* orthorhombic Sr<sub>2</sub>LaCoO<sub>5</sub> (No. 51): HSE06 hybrid DFT volume 13.7 Å³/atom
* triclinic SrPbAc<sub>2</sub>Ni<sub>2</sub>Ru<sub>2</sub>O<sub>12</sub> (No. 2): r2SCAN meta-GGA shear modulus 60 GPa, Young's modulus 159 GPa
* Ca2Mn2P3H (Cmcm): r2SCAN meta-GGA gain of a spin spiral over the lowest collinear order 16.8 meV per magnetic atom, twist of the spin spiral 268 ° per nm, period of the spin spiral 13 Å, angle from collinear of the spiral's nearest spins that turn 62 °
* rhombohedral LaMnNi<sub>2</sub> (No. 166): r2SCAN meta-GGA formation energy -0.25 eV/atom
* TiV2S7 (P21/m): r2SCAN+rVV10 energy above competing phases 21 meV/atom, states at Fermi level 0.13 per eV per atom
* HfWO5 (Pnma): r2SCAN+rVV10 volume 12.8 Å³/atom
* rhombohedral Lu<sub>2</sub>CoRu<sub>3</sub> (No. 166), (01-12) surface: r2SCAN meta-GGA surface energy 2.13 J/m2
* triclinic CdOI<sub>2</sub> (No. 2), without spin polarization: r2SCAN+rVV10 volume 30.6 Å³/atom